compound & system & theory & remark & result \\
\hline
vapor-phase ligand metathesis of WH(CH3)5 with SiH4 giving WH2(CH3)4 and SiH3CH3 & - & PW6B95-D3(BJ)//ωB97X-D3(BJ) & not checked against measurements & ΔH‡(298 K) relative to separated reactants on the singlet surface 23.3 kJ mol⁻¹ \\
gas-phase chlorination of allyl(dicarbonyl)cyclopentadienylmolybdenum by Al(CH3)2Cl, giving dicarbonylchlorido(cyclopentadienyl)molybdenum and Al(CH2CHCH2)(CH3)2 & - & ωB97M-V//ωB97X-D3(BJ) & - & Eckart tunnelling correction κ for the highest-energy TS at 100 °C 1; Eckart tunnelling correction κ for the highest-energy TS at 200 °C 1; Eckart tunnelling correction κ for the highest-energy TS at 300 °C 1; Eckart tunnelling correction κ for the highest-energy TS at 400 °C 1 \\
aqueous-phase Si–N bond breaking by H3PO4 in silicon nitride modeled by the Si(NH2)3-NH2 cluster & 4 further explicit waters, etchant at 1 mol/L, an alternative to the lowest path found, associative path & ωB97M-V/SMD//B3LYP-D4 & this method missed its lab check; rough, as a constrained structure stands in for a saddle; ωB97M-V's Si-N barriers are far below those from measured etch rates & Gibbs free energy barrier at 25 °C (largest rise from the reactants or any preceding minimum) 49.6 kJ mol⁻¹ \\
amorphous In-Ga-Zn oxide (In:Ga:Zn = 4:2:3) & Zn atom (bonded to 4 O; 3.99 Å from the defect) at an O vacancy with one H 2.2 Å away (charge -1; as H on metal; the missing O was bonded to 2 In and 2 Ga; the metals nearest to the vacant site are In at 1.5 Å, Zn at 1.7 Å, In at 2.3 Å, Ga at 2.8 Å and Ga at 3.7 Å) & HSE06 on r2SCAN geometries & such values missed their lab check; a learned potential made the glass; metals trap two of the electrons, and in HSE06 such forms are almost never as stable as charge +1 & ⁶⁷Zn quadrupolar coupling constant C_Q 24.9 MHz \\